Simulation summary

1. H_i close to the Si(111)–SiO$_2$ boundary, d = 0.8 Å into Si from interface 1, 2-fold Si coordination for q = +1, 1-fold for q = -1: HISS (remark: one site in one model; a metastable level in HSE06; its depth differs with its charge; the same calculation in HSE06 missed its lab check) Fermi energy relative to the Si VBM at which charge states 0 and -1 are equally stable 1.13 eV
2. monoclinic HfO$_2$, Ba$_\text{Hf}$-V$_\text{O}$ pair, charge -3, spin 1/2, on the O site with 3 Hf at a mean 2.08 Å, about C1 symmetry, nucleus: Hf with 7 O at 2.11 to 2.24 Å, 3.23 Å from the atom with the most spin: PBEsol on HSE06 geometries integrated spin magnetization in the atom's Voronoi volume 0.087 electrons